DFT (r2SCAN) predicts that AlB₂GaN₄ in Amm2, no. 38 (-0.8% biaxial strain in the (001) plane) (remark: without LO-TO splitting) has an ω_max(Γ) of 962 cm⁻¹.
DFT (r2SCAN) predicts that Be₂Li₃NaS₄ in Cm, no. 8 (at 8 GPa) (remark: without LO-TO splitting) has an ω_max(Γ) of 664 cm⁻¹.
MACE-MPA-0 (machine-learned potential) predicts that AlAs₃GaIn in C222₁, no. 20 (remark: without LO-TO splitting) has an ω_max(Γ) of 324 cm⁻¹.
DFT-PBEsol predicts that GeO₈Si₂Sn in C2/m, no. 12 (remark: without LO-TO splitting) has an ω_max(Γ) of 845 cm⁻¹.
DFT (r2SCAN) predicts that TaIrCu4 in F-43m (remark: without LO-TO splitting) has an ω_max(Γ) of 398 cm⁻¹.
DFT (r2SCAN) gives Ga7PBi6 in I-4m2 (remark: without LO-TO splitting) an ω_max(Γ) of 285 cm⁻¹.
DFT-PBEsol predicts that Li₂STe₃Tl₂ in C2, no. 5 (-0.5% biaxial strain in the (001) plane) (remark: without LO-TO splitting) has an ω_max(Γ) of 396 cm⁻¹.
PET-OMat-S (machine-learned potential) gives In2NAs in P3m1 (remark: without LO-TO splitting) an ω_max(Γ) of 488 cm⁻¹.